First-principles data

Within PBEsol+DMFT, orthorhombic CrCo2 [Immm] is found to have a calculated band gap of 0.00 eV.
Within DD-RSH-CAM+SOC, triclinic Ba2Al3GaO8 [P1] is found to have a calculated band gap of 7.88 eV.
Within HSE12s, MnFeGa [I4mm] is found to have a calculated band gap of 0.00 eV.
monoclinic YLuGe2O7 [C2] was studied in DD-r²SCANH (remark: doubtful: the cells may differ in a second way, such as a distortion that only some of them made, so their differences needn't come from the stated change), where its calculated band gap equals 7.34 eV.
hexagonal Sn2PbSi [P-6m2] (under uniaxial strain of -1% in the [0001] direction) was studied in HSE06, where its calculated band gap equals 0.00 eV.
rhombohedral Hg2Zn4S5Se [R3m] was studied in LDA, where its calculated band gap equals 0.36 eV.
In4Ga2P5As [P3m1] was studied in PBEsol+D3, where its calculated band gap equals 0.23 eV.
CsClF2 [R-3m] was studied in r²SCANh, where its calculated band gap equals 5.09 eV.
Within DD-RSH-CAM, K4OCl2 [I4/mmm] is found to have a calculated band gap of 4.43 eV.
Within GW (G0W0@PBEsol), rhombohedral SbN9 [R-3] (pressurized to 2 GPa) is found to have a calculated band gap of 4.12 eV.
rhombohedral Rb4KH5 [R-3m] (-3% biaxial strain in (0001), no Poisson relaxation) was studied in HSE06, where its calculated band gap equals 3.90 eV.
Pd2Si3 [P63/mmc] (-1.2% uniaxial strain along [0001]) was studied in r2SCAN, where its calculated band gap equals 0.00 eV.